Calculated properties

Calculations on K substituting for Ca (site 2 of 2) in BaSrCa2Sn2 in Pmn21 (1 in 8) with MACE-MPA-0 (machine-learned potential) yield a substitution energy of 1.2 eV.
With GGA-PBE, we obtain for As at the Bi position in NiAs-type NiBi (1 in every 16 substituted) (remark: doubtful: it includes the strain energy of another functional's geometry) a substitution energy of -0.2 eV.